First-principles data

Q: What does GGA-PBEsol give for the (11-20) surface of AuAlTe2 (space group R3m) (4.5 Å film)?
A: The IP is 5.49 eV.

When SiO2 (amorphous) is measured, the ionisation energy is 9.4 eV.
Q: What does HSE06@PBE give for the (100) facet of rutile-type silica (6.4 Å film)?
A: The IP is 10.09 eV.

Task: estimate the MS2 result for a (001) film of PbSe (about 9 Å thick, with Mg for the outermost Pb).
Answer: IP 5.09 eV

Q: What does GGA-PBE give for the (110) facet of ZrGeTe4 (space group Cmc2_1, orthorhombic) (11.6 Å film)?
A: The IP is 4.71 eV.

Task: estimate the HSE06@PBE result for the (11-20) facet of GaBAsSb (space group R3m, rhombohedral) (7.7 Å film).
Answer: IP 5.12 eV

Q: What does r²SCAN give for a nanosheet of ordered Sb2Se0.5Te2.5 (space group C2/m, monoclinic) (2 layers)?
A: The IP is 4.86 eV.

Task: estimate the PBEsol+D3 result for a (110) film of GaSb (about 9 Å thick, with Bi for the outermost Sb).
Answer: IP 3.94 eV

Task: estimate the r2SCAN+rVV10 result for a sheet of HAlO2 (space group Cmc21) (1 layer).
Answer: IP 6.02 eV

Task: estimate the AM05 result for the (010) facet of alumotantite (aluminum tantalate) (11.3 Å film).
Answer: IP 6.90 eV

Experimentally, TiO2 (phase not stated) has an ionisation energy of 7.3 eV.
Task: estimate the LDA result for the (100) facet of titanium dioxide(B) (11.5 Å film).
Answer: IP 7.82 eV

Q: What does rev-vdW-DF2 give for a neutral vacant S site (site 2 of 3) in a sheet of ordered Sn0.75Si0.25S2 (24-atom cell) (remark: doubtful)?
A: The IP is 6.08 eV.

Task: estimate the PBE+D3(BJ) result for a sheet of 6R-PbI2 (space group R-3m) (2 layers).
Answer: IP 6.24 eV